DFT results

Compound	Case	Theory	Remark	Result
α-cristobalite SiO2(101) with 4.9 F per nm²	etch step (*O)3SiF + CHF3(g) → (*O)2SiF2 + *OCHF2 (CHF3 breaking the Si-O back bond), 1.63 nm² cell	HSE06-D3(BJ)//r2SCAN+rVV10 with a CCSD(T) cluster correction	not checked against measurements	energy of adsorption before reaction (negative = favourable) -0.19 eV; ΔE$_{rxn}$ from isolated reactants to product 0.57 eV
InGaZnO$_4$ (amorphous, quench rate = 3 K/ps)	In atom (bonded to 4 O; to 5 O without the defect; 2.27 Å from the defect) at an O vacancy (charge +2; the missing O was bonded to 2 In, 1 Ga and 1 Zn; nearest metals In at 2.3 Å, Zn at 2.4 Å, In at 2.4 Å, Ga at 2.7 Å and Zn at 3.2 Å)	r2SCAN	not checked against measurements; a learned potential made the glass; without the cell's charged background, about 0.2 eV higher per unit of positive charge; with the core hole its sign may differ	In 1s binding energy shift without final-state effects, relative to the In average in the defect-free film 0.65 eV; In 1s binding energy shift without final-state effects, relative to the same atom in the absence of the defect 0.60 eV
decomposition of adsorbed SiHOCH(CH$_2$N(CH$_3$)$_2$)(CH$_3$) to adsorbed SiOCH(CH$_2$N(CH$_3$)$_2$)(CH$_3$) and adsorbed H over Ni-terminated δ-Ni$_2$Si(100) (indexed with b < a < c)	-	r2SCAN+rVV10//rev-vdW-DF2	the same calculation in rev-vdW-DF2 missed its lab check; no saddle, as the path falls straight to the products	energy barrier of the proposed pathway from the adsorbed reactant 0.10 eV
transition state of the gas-phase silylation Mo(CH2CHCH2)Cp(CO)2 + SiH4 → Mo(SiH3)Cp(CO)2 + CH3CHCH2	singlet path	ωB97X-D3(BJ)	-	distance between the Mo and C atoms of the bond being broken 2.38 angstrom; Mayer bond order for the Mo-C bond being cleaved 0.75; distance between the H and Si atoms of the bond being broken 1.79 angstrom; Mayer bond order for the H-Si bond being cleaved 0.35; distance between the Mo and Si atoms of the bond being made 2.58 angstrom; BO_Mayer(Mo–Si) of the forming bond 0.64
bare W(110)	reaction HfCp(NMe2)3 → C11H22HfN3* + H* (by C-H scission; HfCp(NMe2)3 = (cyclopentadienyl)tris(dimethylamido)hafnium) at a full inhibitor layer of 1,3-dimethylimidazol-2-ylidene (bound by IMe → C5H7N2* + ½ H2; 3.4 per nm²), less one molecule per cell,, 1.48 nm² cell, gas at 10 Pa	transition-state theory on rev-vdW-DF2//r2SCAN+rVV10	not checked against measurements; with estimated vibrations	log10(k$_{rev}$/s⁻¹) at 250 °C 3.0; lg of the reactive collision probability at the surface at 250 °C -6.2
C substituting for Si at the Σ9 (221)[1-10] symmetric tilt grain boundary in fluorite CoSi2	one solute atom per 1.27 nm²	r2SCAN	not checked against measurements	free-surface minus interface segregation energy per solute atom (Rice-Wang, negative = embrittling), with the most stable site on either fracture surface -0.02 eV; solute-induced change in work of separation, with the solute at its most stable site on either fracture surface 0.00 J m⁻²; free-surface segregation energy ΔE$_{seg}$^FS in CoSi$_2$, relative to the solute on a substitutional bulk site, for the most stable site on either fracture surface (negative = segregation favored) -1.26 eV
an O vacancy with added NH near the interface of amorphous SiO2 on amorphous InGaZnO4	6.4 Å into the amorphous InGaZnO4 from interface 1	HISS	one site in one model; a metastable level in HSE06; the same calculation in HSE06 missed its lab check	E$_t$ − E$_v$ (+1/0), a-InGaZnO$_4$ 1.54 eV
amorphous oxide of In and Ga in the atomic ratio 1:1	In atom (bonded to 5 O; 3.84 Å from the defect) at an O vacancy (charge 0; the missing O was bonded to 1 In and 3 Ga; nearest metals In at 1.5 Å, Ga at 1.6 Å, Ga at 2.7 Å, Ga at 2.7 Å and Ga at 3.1 Å)	LAK on r2SCAN geometries	such values missed their lab check, which had only other elements; a learned potential made the glass; includes a lasting rearrangement of the glass	¹¹⁵In quadrupolar coupling constant C_Q -123 MHz
a-HfO$_2$ (6.7 OH/nm²)	reaction [C5H7O2]* + Ru(tmm)(CO)3 → [C5H7O2]Ru(tmm)(CO)2* + CO (Ru(tmm)(CO)3 = tricarbonyl(trimethylenemethane)ruthenium) at a full inhibitor layer of acetylacetone (enol) (bound by Hacac + OH* → C5H7O2* + H2O; 3.3 per nm²), 1.19 nm² cell, gas at 10 Pa	transition-state theory on HSE06-D3(BJ)//r2SCAN+rVV10	not checked against measurements; one patch of a glass that a learned potential made; with estimated vibrations	base-10 logarithm of the per-site net rate in s⁻¹ at 150 °C, assuming no competing reactions -21.6; base-10 logarithm of the per-site net rate in s⁻¹ at 250 °C, assuming no competing reactions -17.6; base-10 logarithm of the per-site net rate in s⁻¹ at 350 °C, assuming no competing reactions -14.8
the gas-phase reaction ScCl → Sc + Cl	-	a collision-limit estimate on r2SCAN-D4//PBE0-D3(BJ)	not checked against measurements; a ground state's spin is unsure	log10 of the upper-bound first-order rate constant (s⁻¹) in the high-pressure limit at 200 °C -37.6; log10 of the upper-bound first-order rate constant (s⁻¹) in the high-pressure limit at 300 °C -28.4; log10 of the upper-bound first-order rate constant (s⁻¹) in the high-pressure limit at 400 °C -21.9
AlN(10$\bar{1}$0) with NH$_2$ and H coadsorbed one per site on all first-layer Al and N atoms respectively	band of the Al-N stretch of NH2 bonded to Al (mixed with the motion of the slab's own bonds; one mode per cell) at the reacting site after the step N-H* + Hf(NMe2)4 → N-Hf(NMe2)3* + HNMe2, 0.9 nm² cell	rev-vdW-DF2	the product may have lower forms	harmonic frequency 699 cm-1
amorphous In-Ga-Zn-O (In:Ga:Zn = 2:1:2)	O atom (bonded to 1 In and 3 Zn; 2.78 Å from the defect) at interstitial H (charge -1; as H on metal; nearest metals Zn at 1.7 Å, Zn at 1.7 Å, In at 2.7 Å, In at 3.2 Å and Zn at 3.4 Å)	r2SCAN	not checked against measurements; a learned potential made the glass; usually not the lowest form at this charge; without the cell's charged background, about 0.2 eV higher per unit of positive charge; with the core hole its sign may differ	O 1s binding energy shift without final-state effects, relative to the O average in the defect-free film 0.28 eV; O 1s binding energy shift without final-state effects, relative to the same atom in the absence of the defect -0.20 eV
5-layer stack of BN in Ab Ca Ab Ba Ac stacking	sites lettered from the bottom, anions in capitals	rev-vdW-DF2	not checked against measurements	valence band edge referenced to the upper vacuum level -5.809 eV; CBM vs. vacuum (top surface) -1.645 eV
the aqueous oxidation of the Ge-Ge bond of GeHF2-GeH3 (a cluster model of germanium) by HO2⁻	3 further explicit waters, etchant at 1 mol/L, multistep oxidation	ωB97M-V/SMD//B3LYP-D4	this method missed its lab check	reactant-complex free energy at 25 °C, referenced to the free reactants 20.5 kJ/mol; free energy of the adduct intermediate relative to the isolated reactants at 25 °C -29.6 kJ/mol; Gibbs free energy change from the separated reactants to the product complex at 25 °C -426.0 kJ/mol
mono-Cl-terminated Si(111), one Cl per top-layer Si	etch step Cl(g) → Cl (on the site's own Si), with the surface's Si-Si and Si-Si (the named bond) parted (the first reaction of Cl• near the Si-Si back bond of (*Si)2SiCl2; once the site has reacted with 1 Cl2), 1.15 nm² cell	r2SCAN+rVV10	not checked against measurements; an adsorbed atom starts beneath the surface; includes the strain of a crowded layer; without the halogen atom's spin-orbit coupling	adsorption energy of the reactant in the initial state, negative when bound -0.40 eV
an isolated pair of neutral P and K atoms	lowest electronic state found, relative to the separate atoms	scalar-relativistic Hartree-Fock	not checked against measurements	interaction energy ΔE$_{int}$ at 0.45 Å 931.1 eV; interaction energy ΔE$_{int}$ at 0.5 Å 697.7 eV; interaction energy ΔE$_{int}$ at 0.6 Å 424.1 eV; interaction energy ΔE$_{int}$ at 0.7 Å 280.4 eV; interaction energy ΔE$_{int}$ at 0.8 Å 193.0 eV; interaction energy ΔE$_{int}$ at 0.9 Å 133.4 eV
amorphous In-Ga-Zn-O (In:Ga:Zn = 3:1:2)	O atom (bonded to 1 Ga and 3 Zn; 2.66 Å from the defect) at interstitial H (charge -1; as H on metal; nearest metals Zn at 1.8 Å, In at 1.9 Å, Zn at 2.5 Å, In at 2.7 Å and Ga at 3.3 Å)	LAK on r2SCAN geometries	such values missed their lab check; a learned potential made the glass; usually not the lowest form at this charge; includes a lasting rearrangement of the glass	nuclear quadrupole coupling constant C_Q of ¹⁷O -2.25 MHz
a free-standing (101) film of 8 cation layers cut from polar orthorhombic (Pca21) Hf0.5Zr0.5O2	polar axis c, Hf and Zr in alternate planes, at +1.5% biaxial strain, bare	r2SCAN+rVV10	not checked against measurements; it may have no barrier to the lower form; only metastable	vacuum level offset ΔE$_{vac}$ (positive polar face minus negative polar face) -1.64 eV
P21/c ZrO$_2$ co-doped with 6.25% Gd and 3.12% Ce on the cation sublattice, charge-compensated by vacancies on 1.56% of O sites	stress-free, one quasi-random Zr29Gd2CeO63 cell	r2SCAN+rVV10	not checked against measurements	ΔE vs. Pca2_1 -12.9 meV per formula unit
(100) slab in vacuum with 6 cation layers cleaved from bulk θ-Al$_2$O$_3$ (space group C2/m)	indexed on a 11.8 × 2.9 × 5.6 Å cell, at -2% biaxial strain, bare	r2SCAN+rVV10	not checked against measurements	effective coordination number (ECoN) of cation layer 1, counted from the surface (average of the two surfaces) 4.5; effective coordination number (ECoN) of cation layer 2, counted from the surface (average of the two surfaces) 4.9; effective coordination number (ECoN) of cation layer 3, counted from the surface (average of the two surfaces) 4.9
amorphous In-Ga-Zn oxide (In:Ga:Zn = 10:1:1)	In atom (neighbours O at 2.06, 2.08, 2.09, 2.09 and 2.38 Å; nearest metal In at 3.11 Å; 2.36 Å from the defect) at an O vacancy (charge +2; the missing O was bonded to 4 In; nearest metals In at 2.1 Å, In at 2.4 Å, In at 2.6 Å, In at 2.6 Å and Zn at 3.4 Å)	r2SCAN	not checked against measurements; a learned potential made the glass; without the cell's charged background, about 0.2 eV higher per unit of positive charge; with the core hole its sign may differ	In 1s binding energy shift without final-state effects, relative to the In average in the defect-free film 0.29 eV; In 1s binding energy shift without final-state effects, relative to the same atom in the absence of the defect 0.49 eV
the transition state of the gas-phase silylation Ga(C2H5)3 + SiH4 → Ga(C2H5)2(SiH3) + C2H6	singlet path	ωB97X-D3(BJ)	-	distance between the H and C atoms of the bond being made 1.55 angstrom; BO_Mayer(H–C) of the forming bond 0.28
MgCl$_2$(10$\bar{1}$4) surface	reaction Mg* + 2 Cl* + NMe3(g) → Mg vacancy + MgCl2(NMe3)(g) at a top Mg atom (originally bonded to 5 Cl), 1.56 nm² cell	r2SCAN+rVV10	not checked against measurements	overall reaction energy per atom removed 1.97 eV
aqueous conversion of [Cd(C3H3N2)(H2O)5]⁺ (octahedral, singlet, ligand bound by 1 ring N) to [Cd(C3H3N2)(H2O)4]⁺ (trigonal bipyramidal, singlet, ligand bound by 1 ring N)	balanced by liquid water; ligand, in any protonation state: pyrazole	ωB97M-V/SMD//B3LYP-D4 with no outer waters	not checked against measurements	Gibbs energy change under standard-state conditions at 25 °C 4.9 kJ/mol